InN (#186), I1-type BSF on (0001), 2% in-plane biaxial tension (strain); HSE06 on r2SCAN geometries (remark: not checked against measurements); planar fault energy 66.9 mJ/m²
PbTe (Fm-3m), coherent twin boundary through the cations on (111); HSE06 on r2SCAN geometries (remark: not checked against measurements); planar fault energy 205 mJ/m²
CdS (#186), I1-type BSF on (0001), 3% tensile strain normal to the plane, including the work done against the constant normal stress; DFT (r2SCAN) (remark: not checked against measurements); planar fault energy 4.8 mJ/m²
GaP (#216), CTB on (111), rotation twin, n = 2×10²⁰ cm⁻³; LDA on r2SCAN geometries (remark: not checked against measurements); planar fault energy 16.5 mJ/m²